[transition-state theory on r2SCAN+rVV10] Mo(110) surface covered by half a monolayer of oxygen on triply coordinated sites in a (2×1) pattern, reaction RuO4 → RuO3* + O*, 1.12 nm² cell, gas at 10 Pa (remark: this method missed its lab check on sticking probabilities; a higher saddle may lie on the way; includes a rearrangement of the surface; other bonds change too; the adsorbed molecule has a nearly broken bond): Arrhenius activation energy of the reaction from the adsorbed state (250 °C) = 0.41 eV, log10 of the prefactor of the reaction from the adsorbed state in s⁻¹ (250 °C) = 13.3, log10 of the rate constant of the reaction from the adsorbed state in s⁻¹ (250 °C) = 9.4, log10 of the forward rate per site in s⁻¹, ignoring the reverse reaction (250 °C) = 4.3
[transition-state theory on optB88-vdW//r2SCAN+rVV10] amorphous HfO2 surface bearing 6.7 OH groups per nm², reaction SiMe3(NMe2) → SiMe3* + NMe2* (with further changes of bonds; SiMe3(NMe2) = (dimethylamino)trimethylsilane), 1.19 nm² cell, gas at 10 Pa (remark: r2SCAN+rVV10 missed its lab check on sticking probabilities; one patch of a glass that a learned potential made; with estimated vibrations): log10 of the rate constant of the reaction from the adsorbed state in s⁻¹ (250 °C) = -2.6
[DFT-r2SCAN] (110) surface of CsCl-type NiAl after random deposition of 4.3 Cl atoms per nm² and annealing, mean of 2 samples, 93 Å² surface cell: mean Al-Cl bond length between added atoms and the substrate = 2.33 Å, mean Ni-Cl bond length between added atoms and the substrate = 2.42 Å
[ωB97X-D3(BJ)] gaseous W(CO)5(NH3)⁻, doublet, anion of: amminepentacarbonyltungsten: largest C-W-N angle = 180 degrees
[optB88-vdW//r2SCAN+rVV10] amorphous SiO2 surface bearing 4.1 OH groups per nm², reaction O-H* + Hf(MeCp)2Me2 → O-Hf(MeCp)2Me* + CH4 (Hf(MeCp)2Me2 = dimethylbis(methylcyclopentadienyl)hafnium), 1.45 nm² cell (remark: not checked against measurements; one patch of a glass that a learned potential made; the slab has a lower form): reaction energy (from the separated reactants to the adsorbed products) = -3.02 eV, reaction energy (from the separated reactants to the separated products) = -2.80 eV, desorption energy of the gaseous product = 0.23 eV
[HSE06 on r2SCAN geometries] ZnO (space group P63mc) doped with 1.2×10²¹ cm⁻³ Sr (2.78% of the Zn sublattice), periodic array of neutral dopants, at the undoped r2SCAN lattice, no spin-orbit coupling (remark: not checked against measurements): shift of the valence band edge on doping (aligned at the host's cores) = 0.009 eV, spectral weight kept by the valence band edge = 94 %, share of the valence band edge on Sr = 0.2 %, shift of the conduction band edge on doping (aligned at the host's cores) = 0.082 eV, spectral weight kept by the conduction band edge = 95 %, share of the conduction band edge on Sr = 0.7 %
[RPBE//r2SCAN+rVV10] otherwise clean Si0.75Ge0.25(001)-2×1, strained to the lattice of Si (−1.0%), reaction Cl* + H* → HCl(g) (recombinative desorption) at the two atoms of one dimer (Si-Cl and Ge-H), 2.36 nm² cell (remark: not checked against measurements; one random arrangement of the alloy): reaction energy (to the separated products) = 1.76 eV, reaction energy (to the adsorbed products, before desorption) = 1.81 eV, desorption energy of the gaseous product = -0.05 eV
[harmonic transition-state theory on rev-vdW-DF2] the reaction Ru(EtCp)(dmpd)* → Ru(cyclo[C(CHCH3)CHCHCHCH])(dmpd)* + H* on Ru(0001) precovered with 10.1 H per nm², 1.59 nm² cell, dmpd: 2,4-dimethylpentadienyl (remark: this method missed its lab check on clean surfaces' barriers; the search may have missed a lower arrangement of the layer; may be too fast, as any rise to the separated fragments isn't counted): log10 of the forward rate constant in s⁻¹ (200 °C) = 8.5, log10 of the forward rate constant in s⁻¹ (300 °C) = 9.2, log10 of the forward rate constant in s⁻¹ (400 °C) = 9.7
[DFT-r2SCAN] GaAs (No. 216), substitutional Zn on the Ga site at the As-core 30° Shockley partial, Burgers vector 1/6⟨112⟩, line along ⟨110⟩, glide plane (111), core structure: glide set, with its core atoms paired along the line, one defect per 16.0 Å of line (remark: this method missed its lab check in Si; includes the potential of a charged line, which depends on the cell): binding energy to the dislocation (positive if they attract, Fermi level 0.1 eV above the valence band) = 0.35 eV, binding energy to the dislocation (positive if they attract, Fermi level 0.65 eV above the valence band) = 0.35 eV
[harmonic transition-state theory on r2SCAN+rVV10//rev-vdW-DF2] reaction Al(CH3CH(CH2)CH3)2* + Co(tmeda)Cl2* → Al(CH3CH(CH2)CH3)2Cl* + Co(tmeda)Cl* on Al/Co-terminated CoAl(110), tmeda: tetramethylethylenediamine (remark: the same calculation in rev-vdW-DF2 missed its lab check on barriers; the energy of spin polarization is rev-vdW-DF2's; close to its periodic image, so may depend on the cell's size; no saddle, as the path falls straight to the products; the slab's lower magnetic state isn't used): log10 of the forward rate constant in s⁻¹ (200 °C, per site at unit coverages) = 13.0, log10 of the forward rate constant in s⁻¹ (300 °C, per site at unit coverages) = 13.1, log10 of the forward rate constant in s⁻¹ (400 °C, per site at unit coverages) = 13.1, log10 of the backward rate constant in s⁻¹ (300 °C, per site at unit coverages) = 7.1
[vdW-DF2] MeSH adsorbed on TiN(111), with a full layer of O in the places of the next N, coverage 1.08 per nm², intact (remark: the slab relaxes otherwise than in r2SCAN+rVV10; an idealized termination): shortest bond from adsorbate S to surface Ti = 2.58 Å
[ωB97X-D3(BJ)] gaseous As(NH2), name: amidoarsenic (remark: a ground state's spin is unsure): As-N distance = 1.831 Å